DFT results

[DFT (r2SCAN)] Ba2Cu2AsSbF2 in P4mm, +1.2% biaxial strain in the (001) plane (remark: doubtful): strain energy per atom = 1.394 meV per atom
[PET-OMat-S (machine-learned potential)] Zn8SeTe7 in Pmm2, +1.2% shear strain between [100] and [001]: strain energy per atom = 0.374 meV per atom, τ_shear = 0.345 GPa
[PET-OMat-S (machine-learned potential)] tetragonal Pd5Zr3 in P4/mmm, under uniaxial strain of +1.5% in the [110] direction: strain energy per atom = 2.387 meV per atom, σ_uniaxial (tensile > 0) = 2.862 GPa
[rev-vdW-DF2] orthorhombic CF3I in Cmc2_1, biaxial ε∥ = -1.5%, (010) plane: strain energy per atom = 0.504 meV per atom, mean biaxial stress (tension positive) = -0.225 GPa
[SCAN+rVV10] HfSi5N8 in I-4, +3% biaxial strain in the (001) plane: strain energy per atom = 17.78 meV per atom, mean biaxial stress (tension positive) = 9.512 GPa
[DFT (PBEsol)] monoclinic MgPbSe5Sn3 in Cm, under uniaxial strain of +1% in the [001] direction: strain energy per atom = 0.366 meV per atom, σ_uniaxial (tensile > 0) = 0.475 GPa
[DFT (PBEsol)] orthorhombic Cu3Ni3V2 in Pmmm, under uniaxial strain of +3.6% in the [010] direction, other dimensions fixed (remark: doubtful): strain energy per atom = 9.641 meV per atom
[hybrid DFT (HSE06)] Mn6GaGe in P4/mmm, -2% biaxial strain in the (100) plane (remark: doubtful): strain energy per atom = 5.332 meV per atom, mean biaxial stress (tension positive) = -2.814 GPa
[r²SCAN+D3(BJ)] montroydite (HgO) in Pnma, -0.75% uniaxial strain along [100]: strain energy per atom = 0.264 meV per atom, σ_uniaxial (tensile > 0) = -0.668 GPa
[DFT (PBEsol)] chalcopyrite-type CuN2P, +1.6% biaxial strain in (100), no Poisson relaxation: strain energy per atom = 6.516 meV per atom, mean biaxial stress (tension positive) = 7.722 GPa
[MS1] orthorhombic PdSn4 in Ccce, under uniaxial strain of +3% in the [100] direction (remark: doubtful: the cell may not be fully relaxed): strain energy per atom = 6.140 meV per atom, σ_uniaxial (tensile > 0) = 2.331 GPa
[DFT (PBEsol)] trigonal LaO12Sb2Sn2Y in P31m, biaxial ε∥ = +2.25%, (0001) plane: strain energy per atom = 11.19 meV per atom, mean biaxial stress (tension positive) = 5.841 GPa
[EAM (force field)] cubic AlCoPtTi in F-43m, under uniaxial strain of -1.2% in the [001] direction: strain energy per atom = -0.496 meV per atom, σ_uniaxial (tensile > 0) = 0.868 GPa
[DFT (r2SCAN)] Ge6Se5Te in C2/m, -0.5% uniaxial strain along [010]: strain energy per atom = 0.155 meV per atom, σ_uniaxial (tensile > 0) = -0.332 GPa
[DFT (PBEsol)] monoclinic Cd2O5U in C2/c, biaxial ε∥ = +2%, (001) plane: strain energy per atom = 3.479 meV per atom, mean biaxial stress (tension positive) = 2.006 GPa
[DFT (r2SCAN)] Cs2PtF6 in P-3m1, +2.25% shear strain between [1-100] and [11-20]: strain energy per atom = 0.408 meV per atom, τ_shear = 0.317 GPa